Calculated properties

With binary-encounter-Bethe (BEB) theory on G0W0 levels//ωB97X-D3(BJ), we obtain for gaseous IrCp(CO) (name: carbonyl(cyclopentadienyl)iridium) (remark: not checked against measurements; a ground state's spin is unsure) a maximum total EI cross section of 22.3 Å² and an electron ionization (EI) cross-section peak energy of 73 eV.
Calculations on gaseous SiCl2(NCO) (name: dichloro(isocyanato)silicon) with binary-encounter-Bethe (BEB) theory on G0W0 levels//ωB97X-D3(BJ) (remark: this method missed its lab check) yield a maximum total EI cross section of 13.8 Å².